Simulation summary

| formula | space group | system | functional | remark | result |
|---|---|---|---|---|---|
| monoclinic strontium aluminate (SrAl₂O₄) | P2₁, monoclinic | holes | HSE06 with spin–orbit coupling | The holes are so heavy that they may hop rather than move in bands, which the calculation assumes | absolute Seebeck coefficient S(T = 300 K) at doping level N = 1e+18 cm⁻³ 682 μV K⁻¹; absolute Seebeck coefficient S(T = 300 K) at doping level N = 1e+19 cm⁻³ 484 μV K⁻¹; absolute Seebeck coefficient S(T = 300 K) at doping level N = 1e+20 cm⁻³ 288 μV K⁻¹; absolute Seebeck coefficient S(T = 300 K) at doping level N = 1e+21 cm⁻³ 110 μV K⁻¹ |
| orthorhombic Cr₂Te₂BrCl | Pmm2, orthorhombic | T = 300 K | r2SCAN+rVV10 | - | median heat-carrier speed in the least thermally conductive direction 1.2 km s⁻¹; τ_median of heat carriers along the axis of smallest κ 74 ps |
| monoclinic ZnGa₂Se₂S₂ | C2, monoclinic | - | r²SCAN | signs depend on the cell's orientation | piezoelectric charge coefficient d34 -0.9 pC/N; piezoelectric charge coefficient d36 -0.5 pC/N |
| trigonal ordered Mg₀.₈Cd₀.₂Te | P3m1, trigonal | - | r2SCAN with spin–orbit coupling | - | a-axis Seebeck coefficient αa (undoped, T = 900 K) -603 μV K⁻¹ |
| monoclinic Bi₂O₂(SO₄) | C2/c, monoclinic | holes | r2SCAN with spin–orbit coupling | - | largest ratio of power factor to scattering time at 300 K 9.2 ×10¹⁰ W/(m K² s); largest ratio of power factor to scattering time at 600 K 18 ×10¹⁰ W/(m K² s); largest ratio of power factor to scattering time at 900 K 24 ×10¹⁰ W/(m K² s) |
| orthorhombic BaErCuS₃ | Cmcm, orthorhombic | conduction-band electrons | HSE06 | - | largest ratio of power factor to scattering time at 300 K 3.5 ×10¹⁰ W/(m K² s); largest ratio of power factor to scattering time at 600 K 9.8 ×10¹⁰ W/(m K² s); largest ratio of power factor to scattering time at 900 K 18 ×10¹⁰ W/(m K² s) |
| monoclinic ZnBeTe₂ | Cm, monoclinic | - | r2SCAN and r2SCAN+rVV10 | - | total (electronic + ionic) dielectric constant 9.3 |
| Sc2O2(SeO3) | P21/c | - | r²SCAN | - | vibrational frequency with the highest IR intensity 474 cm^-1; integrated intensity of the strongest infrared absorption band 1269 km/mol; IR intensity summed over all modes 7521 km/mol; frequency of the highest polar LO mode 910 cm^-1 |